When an In atom (bonded to 5 O; 3.19 Å from the defect) at interstitial H (charge +1; as a hydroxyl; nearest metals Zn at 2.4 Å, Zn at 2.6 Å, Zn at 2.6 Å, Zn at 2.8 Å and Zn at 2.9 Å) in amorphous ternary oxide containing indium and zinc in a mole ratio of 1 to 5 is calculated with LAK on r2SCAN geometries (remark: such values missed their lab check, which had only other elements; a learned potential made the glass; includes a lasting rearrangement of the glass), the ¹¹⁵In quadrupole coupling C_Q (eQV_zz/h) is -163 MHz.

When an In atom (bonded to 6 O; 3.07 Å from the defect) at interstitial H (charge -1; as H on metal; nearest metals Ga at 1.6 Å, In at 2.6 Å, Ga at 2.7 Å, Zn at 2.7 Å and Ga at 2.8 Å) in amorphous 2:1:1 indium-gallium-zinc oxide is calculated with LAK on r2SCAN geometries (remark: such values missed their lab check, which had only other elements; a learned potential made the glass; usually not the lowest form at this charge), the ¹¹⁵In quadrupole coupling C_Q (eQV_zz/h) is 96 MHz.

We ran LAK on r2SCAN geometries on an In atom (bonded to 6 O; 3.16 Å from the defect) at an O vacancy (charge 0; the missing O was bonded to 1 Ga and 3 Zn; nearest metals Zn at 1.6 Å, Ga at 1.7 Å, Zn at 2.3 Å, Zn at 2.5 Å and In at 3.2 Å) in amorphous 3:2:1 indium-gallium-zinc oxide (remark: such values missed their lab check, which had only other elements; a learned potential made the glass) and found that its ¹¹⁵In quadrupole coupling C_Q (eQV_zz/h) is 193 MHz.

We ran HSE06 on r2SCAN geometries on an In atom (bonded to 6 O; 3.34 Å from the defect) at an O vacancy with one H 3.4 Å away (charge -1; as H on metal; the missing O was bonded to 3 In and 1 Zn; the metals nearest to the vacant site are In at 1.7 Å, Zn at 2.0 Å, Zn at 2.2 Å, Zn at 2.7 Å and Zn at 3.0 Å) in amorphous ternary oxide containing indium and zinc in a mole ratio of 1 to 3 (remark: such values missed their lab check, which had only other elements; a learned potential made the glass; it may ionize in a larger cell; metals trap two of the electrons, and in HSE06 such forms are almost never as stable as charge +1) and found that its ¹¹⁵In quadrupole coupling C_Q (eQV_zz/h) is 149 MHz.